{"compound": "monoclinic C4H8Cl2NpO3(11-1) slab", "space_group": "C2/c", "system": "terminated by Cl (out of HCl), with H, H (out of HCl) and H beneath", "method": "r2SCAN+rVV10", "filled surface states above valence top [eV]": 0.36, "tensile surface stress averaged over directions [N/m]": -0.1}
{"compound": "monoclinic CaLaAl3O7(10-1) slab", "space_group": "P21", "system": "O-terminated, with CaAlO beneath", "method": "r2SCAN", "filled surface states above valence top [eV]": 0.72, "empty surface states below conduction bottom [eV]": 0.13, "tensile surface stress averaged over directions [N/m]": 0.1}